Calculations on Y6GeV5O24 in I-4m2 with r2SCAN+U yield a bulk modulus of 139 GPa.